Computed values

## KSbO2 (R-3m)
SevenNet-0 (machine-learned potential) results
modulus of rigidity (Hill average): 28.73 GPa
aggregate Young's modulus Y (VRH): 73.31 GPa
C11: 103.8 GPa
C12: 35.78 GPa
C13: 29.62 GPa
C33: 94.05 GPa

## Ni2PtCoRu4 (P4/mmm)
MACE-MPA-0 (machine-learned potential) results
modulus of rigidity (Hill average): 127.7 GPa
aggregate Young's modulus Y (VRH): 332.1 GPa
C11: 407.8 GPa
C12: 201.0 GPa
C13: 220.3 GPa
C33: 395.5 GPa

## CoNiSn (P3m1)
PET-OMat-S (machine-learned potential) results
modulus of rigidity (Hill average): 30.18 GPa
aggregate Young's modulus Y (VRH): 84.75 GPa
C11: 236.9 GPa
C12: 142.8 GPa
C13: 69.31 GPa
C33: 288.6 GPa

## CdSc4As4S (R3m)
PET-OMat-S+D3(BJ) (machine-learned potential) results
modulus of rigidity (Hill average): 3.97 GPa
aggregate Young's modulus Y (VRH): 11.66 GPa
C11: 64.99 GPa
C12: 54.79 GPa
C13: 54.39 GPa
C33: 71.80 GPa

## cubic perovskite SnBaO3
PBEsol results
modulus of rigidity (Hill average): 96.26 GPa
aggregate Young's modulus Y (VRH): 238.1 GPa
C11: 283.6 GPa
C12: 84.28 GPa
C44: 94.04 GPa
measured: shear modulus = 99.9 GPa (cubic, ceramic, 298 K, about 95% dense), Young's modulus = 244 GPa (cubic, ceramic)

## WK2Cl6 (Fm-3m)
PET-OMAD-S (machine-learned potential) results
modulus of rigidity (Hill average): 8.67 GPa
aggregate Young's modulus Y (VRH): 22.12 GPa
C11: 24.17 GPa
C12: 12.53 GPa
C44: 11.32 GPa
Poisson's ratio (Hill): 0.275

## InCo4Fe2Si (R-3m)
MACE-MPA-0 (machine-learned potential) results
modulus of rigidity (Hill average): 80.24 GPa
aggregate Young's modulus Y (VRH): 211.2 GPa
C11: 343.1 GPa
C12: 137.0 GPa
C13: 122.6 GPa
C33: 281.1 GPa

## MgPb2S2Se (P-3m1)
PET-OMat-S (machine-learned potential) results
modulus of rigidity (Hill average): 29.57 GPa
aggregate Young's modulus Y (VRH): 75.02 GPa
C11: 82.25 GPa
C12: 36.28 GPa
C13: 38.33 GPa
C33: 98.14 GPa

## WC-type TaC (P-6m2)
PET-OMat-S (machine-learned potential) results
modulus of rigidity (Hill average): 126.5 GPa
aggregate Young's modulus Y (VRH): 328.9 GPa
ΔE relative to the B1 phase: 405.6 meV per atom
measured: TaC (B1, Fm-3m): shear modulus = 220 GPa (300 K); TaC (Fm-3m): Young's modulus = 560 GPa

## Ag3Co3Fe2 (P4mm)
EAM (force field) results
modulus of rigidity (Hill average): 49.08 GPa
aggregate Young's modulus Y (VRH): 131.7 GPa
C11: 195.5 GPa
C12: 93.54 GPa
C13: 126.9 GPa
C33: 159.8 GPa

## Nb2TaTiN4 (P3m1)
PET-MAD-S 1.6 (machine-learned potential) results
modulus of rigidity (Hill average): 190.6 GPa
aggregate Young's modulus Y (VRH): 455.4 GPa
C11: 513.6 GPa
C12: 159.1 GPa
C13: 75.15 GPa
C33: 590.4 GPa

## CoNi2Cu4 (Imm2)
MACE-MPA-0 (machine-learned potential) results
modulus of rigidity (Hill average): 65.85 GPa
aggregate Young's modulus Y (VRH): 172.9 GPa
Poisson's ratio (Hill): 0.313
longitudinal acoustic velocity (polycrystalline average): 5.217 km s⁻¹
v_t (polycrystal): 2.723 km s⁻¹
Debye temperature from elastic constants: 401.9 K

## Cu2MgSe2 (P-4m2)
PET-MAD-S 1.6 (machine-learned potential) results
modulus of rigidity (Hill average): 26.25 GPa
aggregate Young's modulus Y (VRH): 69.38 GPa
C11: 104.2 GPa
C12: 47.15 GPa
C13: 51.04 GPa
C33: 80.50 GPa

## cubic WO3
MACE-MPA-0 (machine-learned potential) results
modulus of rigidity (Hill average): 112.7 GPa
aggregate Young's modulus Y (VRH): 286.3 GPa
total energy with respect to the P4/nmm structure: 1.48 meV per atom
Poisson's ratio (Hill): 0.271
longitudinal acoustic velocity (polycrystalline average): 7.321 km s⁻¹
v_t (polycrystal): 4.105 km s⁻¹

## BiSbS3 (R3m)
PET-OMAD-S+D3(BJ) (machine-learned potential) results
modulus of rigidity (Hill average): 23.38 GPa
aggregate Young's modulus Y (VRH): 59.93 GPa
C11: 86.90 GPa
C12: 30.13 GPa
C13: 32.33 GPa
C33: 56.14 GPa

## 4H-SnS2 (P63mc)
LDA results
modulus of rigidity (Hill average): 26.87 GPa
aggregate Young's modulus Y (VRH): 66.40 GPa
total energy with respect to the Fd-3m structure: -8.12 meV per atom
Poisson's ratio (Hill): 0.236